Calculated properties

[r²SCAN molecular dynamics] AlAs (space group F-43m), recoiling As atom, bonded to 4 Al, 144-atom cell at 0 K, kicked along [0.32 -0.48 1], 26° from pointing at a bonded neighbour, on a line that passes 1.1 Å from the Al atom 2.2 Å ahead, one trajectory after a recoil of 18.8 eV: number of surviving Al vacancies = 1, number of surviving As vacancies = 0.00, number of displaced atoms remaining (interstitial, off-site or antisite) = 1, number of same-species replacements = 0.00, final displacement of the primary knock-on atom = 0.2 Å
[r²SCAN molecular dynamics] AlN (space group P63mc), recoiling Al atom, wurtzite structure, bonded to 4 N, 192-atom cell at 0 K, kicked about 3° off [0001], 3° from pointing at a bonded neighbour, on a line that passes 0.1 Å from the N atom 1.9 Å ahead, one trajectory after a recoil of 106 eV: number of surviving Al vacancies = 0.00, number of surviving N vacancies = 2, number of displaced atoms remaining (interstitial, off-site or antisite) = 4, number of same-species replacements = 3, final displacement of the primary knock-on atom = 3.0 Å